DFT results

When the O interstitial in GeAsSe (space group Pnna) is calculated with r2SCAN+rVV10 (remark: the guest may have taken a host atom's site), the Bader charge of the O atom (defect charge +2) is -1.22 e.